Calculated properties

clean (110) surface of tungsten, reaction Ru(EtCp)(NC4H4) → C11H12NRu* + H* (by C-H scission; Ru(EtCp)(NC4H4) = (ethylcyclopentadienyl)(pyrrolyl)ruthenium), supercell area 1.13 nm², p_gas = 10 Pa | transition-state theory on rev-vdW-DF2//r²SCAN+rVV10 (remark: this method missed its lab check on sticking probabilities; assumes that the H is carried off; crowded by its periodic images; the adsorbed molecule has a nearly broken bond; with estimated vibrations) | log10(net TOF / s⁻¹) at 150 °C, without competing reactions: -1.5 | log10(net TOF / s⁻¹) at 250 °C, without competing reactions: 1.2 | log10(net TOF / s⁻¹) at 350 °C, without competing reactions: 3.1 | log10(net TOF / s⁻¹) at 450 °C, without competing reactions: 3.9